DFT results

When C$_{4}$H$_{4}$BI$_{3}$N$_{2}$ [No. 2] is calculated with rVV10, the formation energy is -0.19 eV per atom.

When Ag2 Li1 Mg3 [No. 123] is calculated with PBEsol+D3(BJ) (remark: doubtful: it includes the strain energy of another functional's geometry), the formation energy is -0.19 eV per atom.

We ran TM on C3 Nb4 P1 [No. 166] and found that its formation energy is -0.70 eV per atom.

When Lu6 O12 Ta1 [No. 148] is calculated with MACE-MPA-0 (machine-learned potential), the formation energy is -3.64 eV per atom.

When Al4 Au1 Cu1 Y6 [No. 139] is calculated with r2SCAN+rVV10, the formation energy is -0.49 eV per atom.

We ran PBEsol on Al1 Hf1 Ni1 Pd1 [No. 164] and found that its formation energy is -0.74 eV per atom.

When N1 Zn4 [No. 221] is calculated with HSE06 (remark: doubtful: it includes the strain energy of another functional's geometry), the formation energy is 0.41 eV per atom.

We ran PET-OMat-S (machine-learned potential) on WMoPd4 [P4/mmm] and found that its formation energy is -0.09 eV per atom.

We ran r2SCAN on Ni2 Sb1 Zr1 [No. 194] and found that its formation energy is -0.59 eV per atom.

We ran PET-MAD-S 1.6 (machine-learned potential) on Mo3 Si8 Ti1 [No. 6] and found that its formation energy is -0.43 eV per atom.

We ran MACE-MPA-0 (machine-learned potential) on N2 Ta1 W1 [No. 44] and found that its formation energy is -0.67 eV per atom.

When Ni5 Zn1 [No. 191] is calculated with PET-OMat-S (machine-learned potential), the formation energy is 0.15 eV per atom.

We ran r2SCAN+rVV10 on Ge2 In4 La2 Rh1 [No. 139] (remark: doubtful: it includes the strain energy of another functional's geometry) and found that its formation energy is -0.68 eV per atom.

When C$_{10}$H$_{8}$Cl$_{2}$AgI$_{2}$N$_{2}$ [No. 2] is calculated with r2SCAN+D3(BJ)-ATM, the formation energy is -0.09 eV per atom.

When Co4 Fe3 Ni1 [No. 115] is calculated with r2SCAN (remark: doubtful: it includes the strain energy of another functional's geometry), the formation energy is -0.03 eV per atom.

We ran PET-OMat-S (machine-learned potential) on As1 Sc4 Te4 [No. 87] and found that its formation energy is -1.19 eV per atom.

When Al4 Fe3 Mn1 [No. 123] is calculated with MACE-MPA-0 (machine-learned potential), the formation energy is -0.33 eV per atom.

We ran optPBE-vdW on Cl6 Pb1 Sr1 [No. 148] and found that its formation energy is -1.50 eV per atom.

We ran PBEsol on C3 Si3 Sn2 [No. 38] and found that its formation energy is 0.71 eV per atom.

We ran vdW-DF2 on Bi1 Sb1 Te1 [No. 62] and found that its formation energy is -0.06 eV per atom.

We ran GAM on Co1 Hf1 Mn1 Pt1 [No. 47] (remark: doubtful: it includes the strain energy of another functional's geometry) and found that its formation energy is -0.38 eV per atom.

When Al1 Hf1 Ti6 [No. 187] is calculated with PBEsol, the formation energy is -0.07 eV per atom.

We ran r2SCAN+D3(BJ) on C$_{22}$H$_{15}$F$_{2}$O$_{6}$P [No. 1] and found that its formation energy is -0.40 eV per atom.

When La1 Na1 O6 Ti2 [No. 123] is calculated with SevenNet-0 (machine-learned potential), the formation energy is -3.08 eV per atom.

We ran PET-OMat-S (machine-learned potential) on As4 Si3 [No. 215] and found that its formation energy is -0.01 eV per atom.

When Pb5 Se5 Te1 [No. 12] is calculated with MACE-MPA-0 (machine-learned potential), the formation energy is -0.37 eV per atom.

When LaPtSn [F-43m] is calculated with MACE-MPA-0 (machine-learned potential), the formation energy is -0.99 eV per atom.

We ran r2SCAN on Cs2SnO2 [P-1] and found that its formation energy is -1.54 eV per atom.

We ran optB88-vdW on Ag4 Cu4 Rh1 [No. 139] (remark: doubtful: it includes the strain energy of another functional's geometry) and found that its formation energy is 0.13 eV per atom.

When Co4 Ni3 [No. 139] is calculated with r2SCAN, the formation energy is -0.01 eV per atom.

When Cr1 Fe2 Ru1 [No. 139] is calculated with RPA@PBEsol (remark: doubtful: it includes the strain energy of another functional's geometry), the formation energy is 0.14 eV per atom.

When Ca3BeN2O [P4/mmm] is calculated with PBEsol, the formation energy is -1.61 eV per atom.